Calculated properties

At the DFT (r2SCAN) level, monoclinic titanium molybdenum boride (Ti3MoB4) (space group Pm, No. 6) shows a cell volume per atom of 10.4 Å³/atom. According to DFT (r2SCAN), monoclinic Ag6Te2Se (space group C2/m, No. 12) has an average Bader volume of Ag of 21.1 Å^3, an average Bader volume of Te of 30.3 Å^3 and an average Bader volume of Se of 25.0 Å^3. At the DFT (r2SCAN) level, hexagonal Yb-Cu-Pb compound YbCuPb (space group P6_3/mmc, No. 194) shows a small-sphere absorption in water over the 400–700 nm range of 21 μm²/μm³ and a small-sphere absorption in water over the 700–1350 nm range of 6.6 μm²/μm³. At the r2SCAN+rVV10 shifted to the HSE06 gap level, triclinic C10H7O5W (space group P-1, No. 2) shows a refractive index at 589 nm in a direction 47° from the b axis of 1.99, a refractive index at 589 nm in a direction 35° from the a axis of 2.15 and a principal refractive index at 589 nm (axis inclined 37° to c) of 2.26. At the r2SCAN+rVV10 level, tetragonal protactinium tetrachloride (PaCl4) (space group I4_1/a, No. 88) shows a magnetic moment of 0.20 μ_B/atom. At the r2SCAN+U level, Li2AgMnCl6 (space group P1) shows an electronic density of states at the Fermi level N(E_F) of 0.15 per eV per atom. At the DFT (r2SCAN) level, tetragonal Mn-Pd-Zn compound MnPd3Zn2 (space group P4/mmm, No. 123) shows a magnitude of C_Q(Zn) of 5.03 MHz and a max. NQR freq. (Zn) of 1.51 MHz. According to DFT (r2SCAN), monoclinic barium lanthanum bismuth oxide (Ba2LaBiO6) (space group C2/m, No. 12) has a magnitude of C_Q(La) of 19.4 MHz, a max. NQR freq. (La) of 4.02 MHz, an EFG tensor eigenvalue V_zz for Bi of -1.61 ×10²¹ V/m², a Bi-site field-gradient asymmetry parameter of 0.51, a magnitude of C_Q(Bi) of 16.4 MHz and a max. NQR freq. (Bi) of 2.68 MHz.